Simulation summary

Q: What does EAM (force field) give for Ta3Pd2 [I4/mmm] (biaxial ε_∥ = +1%, (001) plane) (remark: without LO-TO splitting)?
A: The highest zone-center phonon frequency is 156 cm-1.

Task: estimate the PBEsol result for HgCd4STe4 [R3m] (remark: without LO-TO splitting).
Answer: highest zone-center phonon frequency 263 cm-1

Task: estimate the PBEsol result for YTi3Al8 [R3m] (remark: without LO-TO splitting).
Answer: highest zone-center phonon frequency 521 cm-1

Task: estimate the PBEsol result for SiGeO4 [Pnc2] (remark: without LO-TO splitting).
Answer: highest zone-center phonon frequency 843 cm-1